{"formula": "K2Ca2AsP", "sg": "P4mm, No. 99", "xc": "DFT-PBEsol", "volume [Å³ per atom]": 31}
{"formula": "Ni4Ag3", "sg": "I4/mmm", "xc": "DFT-PBEsol", "volume [Å³ per atom]": 13}
{"formula": "B3P2As", "sg": "P3m1, No. 156", "xc": "DFT-PBEsol", "volume [Å³ per atom]": 12}
{"formula": "K2NaNbSe4", "sg": "I-42m, No. 121", "xc": "hybrid DFT (HSE06)", "volume [Å³ per atom]": 31}
{"formula": "Cs2PdTe2", "sg": "C2/m, No. 12", "xc": "DFT (r2SCAN)", "volume [Å³ per atom]": 39}
{"formula": "Sr2Ni3", "sg": "P-3m1, No. 164", "xc": "WC", "volume [Å³ per atom]": 24}
{"formula": "FrNaTe", "sg": "P4/nmm, No. 129", "xc": "PET-MAD-S 1.6 (machine-learned potential)", "volume [Å³ per atom]": 42}
{"formula": "CaBi2F8", "sg": "I4/mmm", "xc": "SevenNet-0 (machine-learned potential)", "volume [Å³ per atom]": 16}